Calculated properties

formula  case  method  remark  infrared intensity (per cell, field normal to the surface) [km/mol]
NH$_2$/NH-terminated β-Si$_3$N$_4$(0001) (6.0 NH$_2$ nm⁻², 6.0 NH nm⁻²)  band of the symmetric N-H stretch of weakly hydrogen-bonded NH2 bonded to Si (2 modes per cell) at the reacting site after the step Ru(dmbd)(CO)3 → Ru(dmbd)(CO)2* + CO (dmbd = 2,3-dimethylbutadiene), 1.5 nm² cell  GGA-PBEsol  not checked against measurements; the product may have lower forms  13
amorphous SiO2 with 4.1 OH per nm²  band of the Si-O stretch of OH bonded to Si (mixed with the motion of the slab's own bonds; the lower in wavenumber of 2 such; one mode per cell) at the reacting site before the step O-H* + (O)2Hf(C5H5)(NMe2)* → (O)3Hf(C5H5)* + HNMe2 (earlier: HfCp(NMe2)3 binds at O-H and loses NMe2 as HNMe2, then the grafted group loses NMe2 as HNMe2 to another O-H), 1.5 nm² cell  GGA-PBEsol  not checked against measurements; one small patch, and a learned potential made the glass  0.6
(NH$_2$ + H)/Si(100)-(2×1) with one pair on every dimer and all pairs oriented alike along the row  band of the antisymmetric N-H stretch of NH2 bonded to Hf and Si (one mode per cell) at the reacting site after the step N-H* + Hf(NEtMe)4 → N-Hf(NEtMe)3* + HNEtMe, 1.2 nm² cell  rev-vdW-DF2  not checked against measurements; the product may have lower forms  0.1
hydroxyl-terminated monoclinic HfO$_2$($\bar{1}$11) with 2.3 terminal and 2.3 bridged OH per nm²  band of the Al-O stretch of O bonded to Al and two Hf (mixed with the skeletal bend at Hf bonded to C and six O; one mode per cell) at the reacting site after the step O-H* + AlMe3 → O-AlMe2* + CH4, 1.3 nm² cell  GGA-PBEsol  not checked against measurements; the product may have lower forms  100
hydroxylated α-Al$_2$O$_3$(0001) surface with 15.3 bridging OH groups per nm²  band of the rock of CH3 bonded to Al (the higher in wavenumber of 2 such; 2 modes per cell) at the reacting site after the step O-SiMe3* + AlMe3 → O-AlMe2* + SiMe4 (earlier: SiMe3(NMe2) binds at O-H and loses NMe2 as HNMe2), 1.4 nm² cell  GGA-PBEsol  not checked against measurements; the product may have lower forms  18